Calculated properties

Al₃La₂Pd₅ [Ibam]
functional: r2SCAN meta-GGA
interband imaginary permittivity ε″ at 0.5 eV: 96
interband imaginary permittivity ε″ at 0.75 eV: 54
interband imaginary permittivity ε″ at 1 eV: 40
interband imaginary permittivity ε″ at 1.25 eV: 27
interband imaginary permittivity ε″ at 1.5 eV: 21
interband imaginary permittivity ε″ at 2 eV: 15